Computed values

Crystal	Theory	Remark	Result
film of TaSi2(10-10) on ZrSe3(001)	r2SCAN+rVV10	this method failed a lab check: work of separation	work of separation 1.68 J/m²
film of PtCoO2(0001) on InGaSb2(100) [zincblende (110)]	r2SCAN+rVV10	this method failed a lab check: work of separation	work of separation 3.61 J/m²
Pd(001)/HfO2(101) (tetragonal zirconia structure)	r2SCAN+rVV10	this method failed a lab check: a work of adhesion's change between two substrates	work of separation 1.37 J/m²; work of adhesion (at most twice the metal's surface energy) 1.37 J/m²; contact angle 110 degrees
film of RbPrSe2(10-11) on AuBr(001)	r2SCAN+rVV10	-	work of separation 0.20 J/m²; shortest distance across 3.30 Å; interface dipole -0.46 eV
Ag(001) on YTaO4(010) (M′-fergusonite structure)	r2SCAN+rVV10	this method failed a lab check: a work of adhesion's change between two substrates	work of separation 0.55 J/m²; work of adhesion (at most twice the metal's surface energy) 0.55 J/m²; contact angle 125 degrees
film of Cr5B3(112) on CoSi2(111)	r2SCAN+rVV10	-	work of separation 5.01 J/m²; shortest distance across 2.07 Å; contact potential -1.33 eV
Ir(111)/V-terminated V3Si(001) (A15 type)	r2SCAN+rVV10	this method failed its lab check	work of separation 4.90 J/m²; work of adhesion (at most twice the metal's surface energy) 4.90 J/m²; contact angle 47 degrees
film of GeSe(100) on PbSe(111)	r2SCAN+rVV10	-	work of separation 0.37 J/m²; shortest distance across 3.31 Å; interface dipole 0.02 eV